Simulation summary

DFT (PBEsol) gives Ra2Si (Fm-3m) a density of states within about 0.2 eV of the Fermi level of 0.319 states/eV per atom and a mean Fermi velocity of 2.735 10⁵ m/s.